Computed values

surface-bound SiH2F2 on silicon-terminated C54-TiSi2(111); rev-vdW-DF2 (remark: this method missed its lab check; some starts fell apart, so it may be short-lived); Ead (negative = bound) -0.39 eV; formation energy relative to HF(g), SiH4(g) and H2(g) -2.87 eV
hydroxylated monoclinic HfO2(-111) (2.3 terminal OH and 2.3 bridging OH per nm²) with adsorbed CH2, molecular adsorption, coverage 0.76 nm⁻²; ωB97M-V//r2SCAN+rVV10 (remark: not checked against measurements; at best metastable, as a reacted form is lower in r2SCAN+rVV10; a bond of the surface opens); energy of adsorption, negative when adsorption is favorable -2.91 eV
MoOCl4 adsorbed on Mo(110) precovered with 5.3 H per nm², 1.12 nm² cell; r2SCAN+rVV10//rev-vdW-DF2 (remark: the same calculation in rev-vdW-DF2 missed its lab check on clean surfaces; an adsorbed state may be short-lived; it may split as it lands); Ead (negative = bound) -6.51 eV; change in E_ads with respect to the pristine surface (positive = less strongly bound) 0.29 eV
adsorbed SiCl3I on the silicon-terminated (210) surface of HfSi (indexed with b < c < a); optB88-vdW//rev-vdW-DF2 (remark: the same calculation in rev-vdW-DF2 missed its lab check; an adsorbate has partly split); Ead (negative = bound) -2.25 eV; ΔEf [HCl(g)/SiH4(g)/HI(g)/H2(g) reference] -5.34 eV
AlMeCl2 adsorbed on Si(100)-(2×1), with one Cl on each dimer atom, molecular adsorption, coverage 0.85 nm⁻²; r2SCAN+rVV10 (remark: not checked against measurements; counts from the monomer, though the vapour can be largely dimers; at best metastable, as a reacted form is lower in r2SCAN+rVV10); energy of adsorption, negative when adsorption is favorable -0.43 eV
surface-bound SiH2F2 on silicon-terminated CoSi2(111); r2SCAN+rVV10//rev-vdW-DF2 (remark: the same calculation in rev-vdW-DF2 missed its lab check); Ead (negative = bound) -0.24 eV; formation energy relative to HF(g), SiH4(g) and H2(g) -2.84 eV
Co(acac)3 adsorbed on bare Cu(111), coverage 0.67 per nm², intact; rev-vdW-DF2 (remark: the same calculation in r2SCAN+rVV10 missed its lab check; partly dissociated, with a bond stretched by over 18%); energy of adsorption, negative when adsorption is favorable -1.13 eV
ZnEt2 adsorbed on bare Ge(100), with buckled dimers (p(2×2)), molecular adsorption, coverage 0.78 nm⁻²; RPA+rSE@PBEsol//r2SCAN+rVV10 (remark: not checked against measurements; at best metastable, as a reacted form is lower in r2SCAN+rVV10); energy of adsorption, negative when adsorption is favorable -0.92 eV
F adatom on clean rutile SnO2(110), adsorbate density 0.78 nm^-2; RPBE-D3//r2SCAN+rVV10 (remark: not checked against measurements; the gap nearly closes, so it's sensitive to the cell and method; depends on the slab's thickness); energy of adsorption, negative when adsorption is favorable -2.46 eV; adsorption energy with respect to 1/2 F2(g) -1.48 eV
α-cristobalite SiO2(101) (4.9 single silanols per nm²) with adsorbed BCl3, molecular adsorption, coverage 0.61 nm⁻²; CCSD(T)-corrected RPA+rSE//r2SCAN+rVV10 (remark: not checked against measurements); energy of adsorption, negative when adsorption is favorable -0.63 eV
NH2 adsorbed on a bare RuAl(110) slab, molecular adsorption, coverage 1.00 nm⁻²; r2SCAN+rVV10 (remark: this method missed its lab check); energy of adsorption, negative when adsorption is favorable -3.21 eV
SiH3F adsorbate on a Mo/Si-terminated (110) slab of tetragonal MoSi2; rev-vdW-DF2 (remark: this method missed its lab check); Ead (negative = bound) -1.35 eV; formation energy relative to HF(g), SiH4(g) and H2(g) -2.45 eV
Mn(MeCp)(CO)3 adsorbed on hydroxylated α-Al2O3(0001), with 15.3 bridging OH per nm², molecular adsorption, coverage 0.73 nm⁻²; r2SCAN+rVV10 (remark: not checked against measurements); energy of adsorption, negative when adsorption is favorable -0.85 eV
ZrCl4 adsorbed on bare α-MoO3(010), coverage 0.77 per nm², intact; r2SCAN+rVV10 (remark: not checked against measurements); energy of adsorption, negative when adsorption is favorable -0.62 eV
EtSH adsorbed on bare Si0.5Ge0.5(100), with buckled dimers (p(2×2)), molecular adsorption, coverage 0.82 nm⁻²; rev-vdW-DF2//r2SCAN+rVV10 (remark: the same calculation in r2SCAN+rVV10 missed its lab check; one random arrangement of the alloy); energy of adsorption, negative when adsorption is favorable -1.20 eV
adsorbed Al(C2H5)3 on the aluminum-terminated (001) surface of θ-phase CuAl2 precovered by 8.2 chlorine atoms per square nanometer, lateral cell area: 1.46 nm²; rev-vdW-DF2 (remark: this method missed its lab check on clean surfaces; the surface itself rearranges); Ead (negative = bound) -0.65 eV